{"formula": "Ga2BiSb", "sg": "Pmm2, orthorhombic", "xc": "HSE06 hybrid DFT", "remark": "doubtful: it includes the strain energy of another functional's geometry", "total energy with respect to the P-4m2 configuration with 17% unlike-atom pairs [meV/atom]": 0.368}